crystal & space group & method & volume [Å3/atom] \\
\hline
half-Heusler BiNiSc & - & r2SCAN+rVV10 & 19.7 \\
Bi2NiO6 & P42/mnm & hybrid DFT (HSE06) & 12.4 \\